Simulation summary

| Compound | Space group | experiment | Theory | Result |
|---|---|---|---|---|
| demicheleite-(Br) (BiSBr) | No. 62 | density 6.83 g/cm³ (298 K, X-ray) | r2SCAN+D4 | density 6.40 g/cm³; energy above competing phases -35 meV/atom |
| V2ZrO7 | No. 205 | density 3.0223 g/cm³ (cubic, ceramic, 300 K, XRD Rietveld refinement) | r2SCAN | density 2.86 g/cm³; energy above competing phases -37 meV/atom; cohesive energy 6.38 eV/atom |